First-principles data

Ga2AlAs2N in Pm was studied in DFT-PBEsol, where its N–neighbour distance averaged over the 4 closest atoms equals 2.048 Å and its As–neighbour distance averaged over the 4 closest atoms equals 2.407 Å.